Computed values

Crystal & System & Theory & Remark & Result \\
\hline
Si(100)-(2×1), with one F on each dimer atom & etch step F2(g) → F (on a further Si) + F (on the site's neighbour Si and the site's own Si), with the surface's Si-Si (the named bond) parted (the first reaction of F2 near the Si-Si back bond of (*Ge)(*Si)(*SiF)SiF; Ge in place of one of the site's Si neighbours), 1.18 nm² cell & HSE06-D3(BJ)//r2SCAN+rVV10 & its k-points omit Γ, so the gap may be too wide & theoretical band gap of the thin slab before the reaction step, including surface states 1.88 eV; energy of the highest occupied state of the initial slab, referenced to vacuum -7.10 eV; position of the slab's lowest empty level prior to reaction, with the vacuum level set to zero -5.21 eV; theoretical electronic gap of the thin slab model with surface-bound products, counting surface states 1.80 eV \\
α-quartz SiO2(0001) with 9.7 geminal silanols per nm² & etch step (*O)2SiF(OH) + HF(g) + NH3(g) → (*O)2SiF2 + H2O(g) + NH3(g) (HF replacing OH, with NH3 as the proton's relay), 1.44 nm² cell & HSE06-D3(BJ)//r2SCAN+rVV10 & - & theoretical band gap of the thin slab before the reaction step, including surface states 7.45 eV; energy of the highest occupied state of the initial slab, referenced to vacuum -9.12 eV; position of the slab's lowest empty level prior to reaction, with the vacuum level set to zero -1.67 eV; theoretical post-step slab gap (thin slab, incl. surface states, free of gaseous products) 7.41 eV; slab HOMO energy vs. vacuum after reaction, with any gas-phase product removed -9.10 eV; lowest unoccupied eigenvalue of the reacted slab, referenced to the vacuum level, with no gas-phase products present -1.69 eV \\
a-Si3N4 with 4.3 NH2/nm² and 4.3 NH/nm² & etch step (*N)3Si(NH2) + HF(g) → (*N)3SiF + NH3(g) (HF replacing NH2), Si center with Si-N distances of 1.73, 1.73, 1.79 and 1.79 Å before reaction, 1.73 Å bond cleaved, 1.16 nm² simulation cell & HSE06-D3(BJ)//r2SCAN+rVV10 & one patch of a glass that a learned potential made; one site of one small amorphous model; the surface is metastable, as it has a lower form & theoretical band gap of the thin slab before the reaction step, including surface states 4.34 eV; energy of the highest occupied state of the initial slab, referenced to vacuum -5.17 eV; position of the slab's lowest empty level prior to reaction, with the vacuum level set to zero -0.83 eV \\